Formula, Space group, Theory, Result, observed
CdTe, "P4_2/mnm, tetragonal", r2SCAN+rVV10, electron density of states mass 0.11 m_e; effective density of conduction states at 300 K 9.1e+17 per cm³; distance to the next conduction band 1.02 eV; hole mass 0.96 m_e; hole density of states mass 1.6 m_e; effective density of valence states at 300 K 5.2e+19 per cm³, "CdTe (zincblende, F-43m): hole mass 0.66 m_e (77 K)"
KNa2CeBr6, "R3, rhombohedral", r2SCAN+U, electron density of states mass 40 m_e; effective density of conduction states at 300 K 6.3e+21 per cm³; distance to the next conduction band of its spin 0.00 eV; distance to the conduction bottom of the other spin 0.85 eV; hole density of states mass 23 m_e; effective density of valence states at 300 K 2.8e+21 per cm³, -
CsThS3, "C2/m, monoclinic", r2SCAN+rVV10, electron density of states mass 1.4 m_e; effective density of conduction states at 300 K 4.1e+19 per cm³; distance to the next conduction band 0.51 eV; hole mass 4.3 m_e; hole density of states mass 5.0 m_e; effective density of valence states at 300 K 2.8e+20 per cm³, -
C24H20Cd2Cl2N12O2, P-1, r2SCAN+rVV10, electron density of states mass 4.9 m_e; effective density of conduction states at 300 K 2.8e+20 per cm³; distance to the next conduction band 0.07 eV; hole mass 6.5 m_e; hole density of states mass 7.7 m_e; effective density of valence states at 300 K 5.3e+20 per cm³, -
MnSn2Te3, Pnma, r2SCAN+rVV10, electron density of states mass 1.2 m_e; effective density of conduction states at 300 K 3.2e+19 per cm³; distance to the next conduction band of its spin 0.00 eV; hole mass 0.34 m_e; hole density of states mass 0.52 m_e; effective density of valence states at 300 K 9.4e+18 per cm³, -
Sm4Mo4O11, "Pbam, orthorhombic", r2SCAN+U, electron density of states mass 8.5 m_e; effective density of conduction states at 300 K 6.2e+20 per cm³; distance to the next conduction band of its spin 0.00 eV; distance to the conduction bottom of the other spin 0.01 eV; hole mass 34 m_e; hole density of states mass 8.5 m_e, -
RbHgF4, "C2/c, monoclinic", r2SCAN, electron density of states mass 19 m_e; effective density of conduction states at 300 K 2.1e+21 per cm³; distance to the next conduction band of its spin 0.00 eV; hole mass 30 m_e; hole density of states mass 22 m_e; effective density of valence states at 300 K 2.5e+21 per cm³, -
Rb3Ca2PaO6, C2/m, r2SCAN, electron density of states mass 14 m_e; effective density of conduction states at 300 K 1.3e+21 per cm³; distance to the next conduction band 0.50 eV; hole mass 4.4 m_e; hole density of states mass 6.7 m_e; effective density of valence states at 300 K 4.4e+20 per cm³, -
Cs3TbTm2Se6, "C2/m, monoclinic", r2SCAN+rVV10, electron density of states mass 1.1 m_e; effective density of conduction states at 300 K 3e+19 per cm³; distance to the next conduction band 0.51 eV; hole mass 0.76 m_e; hole density of states mass 1.5 m_e; effective density of valence states at 300 K 4.5e+19 per cm³, -
(NH4)2V3O8, "P4bm, tetragonal", r2SCAN+U+rVV10, electron density of states mass 8.0 m_e; effective density of conduction states at 300 K 5.6e+20 per cm³; distance to the next conduction band of its spin 0.00 eV; distance to the conduction bottom of the other spin 0.04 eV; hole mass 8.7 m_e; hole density of states mass 7.1 m_e, -
MnV4O12, "C2, monoclinic", r2SCAN+U, electron density of states mass 4.0 m_e; effective density of conduction states at 300 K 2e+20 per cm³; distance to the next conduction band of its spin 0.19 eV; hole mass 28 m_e; hole density of states mass 15 m_e; effective density of valence states at 300 K 1.5e+21 per cm³, -
Ca5Nb4O15, "P-3m1, trigonal", r2SCAN, electron density of states mass 1.8 m_e; effective density of conduction states at 300 K 6.3e+19 per cm³; distance to the next conduction band 0.00 eV; hole mass 3.3 m_e; hole density of states mass 2.9 m_e; effective density of valence states at 300 K 1.2e+20 per cm³, -
InSnF4, P-1, r2SCAN, electron density of states mass 3.8 m_e; effective density of conduction states at 300 K 1.8e+20 per cm³; distance to the next conduction band 0.78 eV; hole mass 1.4 m_e; hole density of states mass 1.8 m_e; effective density of valence states at 300 K 6.1e+19 per cm³, -
Rb2Sc2NpTe6, "C2/m, monoclinic", r2SCAN+rVV10, electron density of states mass 5.1 m_e; effective density of conduction states at 300 K 2.9e+20 per cm³; distance to the next conduction band of its spin 0.01 eV; hole mass 1.0 m_e; hole density of states mass 2.1 m_e; effective density of valence states at 300 K 7.7e+19 per cm³, -
RaSnO3, "Pm-3m, cubic", r2SCAN, electron density of states mass 0.16 m_e; effective density of conduction states at 300 K 1.6e+18 per cm³; distance to the next conduction band 4.96 eV; hole mass 2.1 m_e; hole density of states mass 9.2 m_e; effective density of valence states at 300 K 6.9e+20 per cm³, -
Sr2P4O12·6H2O, "P-1, triclinic", r2SCAN, electron density of states mass 0.52 m_e; effective density of conduction states at 300 K 9.3e+18 per cm³; distance to the next conduction band 2.04 eV; hole mass 10 m_e; hole density of states mass 7.7 m_e; effective density of valence states at 300 K 5.4e+20 per cm³, -